Calculated properties

At the PBEsol level, SrAl2TiO6 (space group C2/c, No. 15) (remark: doubtful) shows a direction-averaged hole mass m_h (harmonic mean) of 3.738 m_0.
At the r2SCAN level, a Ni-on-Pt substitution (NiPt) (site 2 of 3) in Pt5Zn (space group P4/mmm, No. 123) (1-in-20 replacement) shows a mean density of states in a window of roughly ±0.4 eV centred on E_F of 1.039 states/eV per atom.